DFT results

Task: estimate the r2SCAN+rVV10 result for tetrahydrofuran adsorbed on α-cristobalite SiO2(101) with 4.9 single silanols per nm² (coverage 0.61 per nm², intact).
Answer: shortest H···O hydrogen-bond distance (surface O-H donor) 1.57 angstrom and largest change in d(C–O) from the free to the adsorbed molecule 0.021 angstrom